When the (10-10) surface of Y3Au5 (space group P-62m) (12.6 Å film) is calculated with N12, the vacuum work function is 3.18 eV.